mBEEF gives Cl substituting for I (1-fold site) in AgTl2I3 (R-3) (1 in 18) a calculated widest DOS gap near the Fermi level EF of 2.729 eV and a calculated highest occupied to lowest unoccupied eigenvalue gap of 2.729 eV.

GGA-PBEsol gives the (100) facet of Ni₂YSiP (I4mm) (5.8 Å film) a γ_surf of 1.9 J m⁻².

r²SCAN predicts that Y3Ag3Si2Ge (P31m) has a D(E) averaged from about 0.4 eV below to about 0.4 eV above EF of 0.152 states/eV per atom.

r2SCAN+D3(BJ)-ATM gives the (010) facet of ZrLa₂CaO₆ (P2₁/c) (9.0 Å film) an ionization potential of 5.5 eV.

HSE predicts that the (100) facet of Ga₅N₂P₃ (Imm2) (5.4 Å film) has a calculated smallest direct gap of 1.834 eV.

TASK gives Zr replacing Ca (ZrCa) in Mg₃CaBa₂ (P4/mmm) (11.1% Zr) a D(E) averaged from about 0.4 eV below to about 0.4 eV above EF of 0.828 states/eV per atom.

SevenNet-0 (machine-learned potential) gives the (100) facet of GaIn₄P₄Sb (Imm2) (4.2 Å film) a γ_surf of 0.4 J m⁻².

r2SCAN+D3(BJ) predicts that a nanosheet of SnZrSe₄ (C2/m) (1 layer) has a nearest-neighbor distance averaged over all atoms of 2.690 angstrom, a vertical distance between the top and bottom atoms of 3.161 angstrom, a unit-cell parameter a of 3.793 angstrom and a b of 6.675 angstrom.

rev-vdW-DF2 predicts that the (100) surface of SnTe3 (P4/nmm) (11.0 Å film) (remark: doubtful: it includes the strain energy of another functional's geometry) has a γ_surf of 0.4 J m⁻².

r2SCAN+D3(BJ)-ATM gives Cu₂BeSiTe₄ (I4̄2m) a formation energy per atom of -0.2 eV/atom.

HSE predicts that O replacing C (OC) in Nb₄TiC₄ (I4/m) (1 in 16) has a substitutional energy of -1.7 eV.

DD-r2SCANH predicts that a neutral O interstitial in Ba5Au2O8 (I4/mmm) (30-atom cell) (remark: doubtful: the moment doesn't fit the electron count, so bands are partly filled on this k-mesh) has a calculated widest DOS gap near the Fermi level EF of 1.893 eV, a calculated highest occupied to lowest unoccupied eigenvalue gap of 0.000 eV, a total spin magnetic moment of the cell of 1.5 μB and a maximum spin magnetic moment on a single atom of 0.752 μB.

MS-B86bl predicts that the (010) facet of HgAg₂GeSSe₃ (Cm) (12.4 Å film) has a calculated smallest direct gap of 0.916 eV.

r²SCAN predicts that a neutral native Zr interstitial (Zrᵢ) in SnZr₂ (I4/mmm) (27-atom cell) (remark: doubtful: the average over energy may be far from the value at the Fermi level itself, and can even change the other way) has a D(E) averaged from about 0.4 eV below to about 0.4 eV above EF of 0.685 states/eV per atom.

WC gives the (100) surface of LaNi4Zn2 (I4/mmm) (9.3 Å film) (remark: doubtful: it includes the strain energy of another functional's geometry) a γ_surf of 2.2 J m⁻².

r2SCAN+rVV10 gives Cr₃V₄ (Cm) a formation energy per atom of 0.0 eV/atom.

MACE-MPA-0 (machine-learned potential) predicts that the (110) facet of InZnHfSc (P4mm) (8.9 Å film) has a γ_surf of 1.3 J m⁻².

DD-r2SCANH predicts that Pb replacing Hf (PbHf) in ferroelectric orthorhombic HfO₂ (12.5% Pb) has a calculated widest DOS gap near the Fermi level EF of 4.544 eV and a calculated highest occupied to lowest unoccupied eigenvalue gap of 4.544 eV. Experimentally, undoped HfO2 (monoclinic, P21/c) has a band gap of 5.7 eV.

HSE gives Al replacing Cd (AlCd) in InCdAgSe₃ (Cm) (1 in 6) a calculated widest DOS gap near the Fermi level EF of 0.683 eV and a calculated highest occupied to lowest unoccupied eigenvalue gap of 0.000 eV.

r²SCAN gives BaHBr₂ (P2/m) (remark: doubtful) an electron effective mass m* of 0.54 m₀.

GGA-PBEsol gives a neutral native N interstitial (Nᵢ) in VSr₃N₃ (Cmcm) (28-atom cell) a calculated highest occupied to lowest unoccupied eigenvalue gap of 0.000 eV.

MACE-MPA-0 (machine-learned potential) predicts that Zr replacing Sc (ZrSc) in GaPtSc (Pnma) (1 in 8) has a substitutional energy of 0.4 eV.

HSE predicts that Nb replacing Ta (NbTa) (site 1 of 2) in Ir₃Ta (R3̄m) (1 in 12) has a D(E) averaged from about 0.4 eV below to about 0.4 eV above EF of 0.287 states/eV per atom.

GGA-PBEsol predicts that the (100) facet of Ag₂Mg₅Ca (Immm) (7.2 Å film) has a D(E) averaged from about 0.2 eV below to about 0.2 eV above EF of 0.583 states/eV per atom.